DFT results

amorphous indium gallium zinc oxide with an atomic ratio of In:Ga:Zn = 1:1:2, Ga atom (neighbours O at 1.82, 1.85 and 1.86 Å; nearest metal Ga at 3.04 Å; 1.89 Å from the defect) with the most spin in its sphere at an O vacancy with one H 2.2 Å away (charge 0; as H on metal; the missing O was bonded to 2 Ga and 1 Zn; the metals nearest to the vacant site are Ga at 1.9 Å, Zn at 2.5 Å, Ga at 2.7 Å, Zn at 3.1 Å and Zn at 3.2 Å)
functional: DFT (r2SCAN)
remark: a learned potential made the glass; this form is never the stable one in HSE06
net s spin on the atom (in its PAW sphere): 0.108 electrons
net p spin on the atom (in its PAW sphere): 0.115 electrons
net d spin on the atom (in its PAW sphere): 0.004 electrons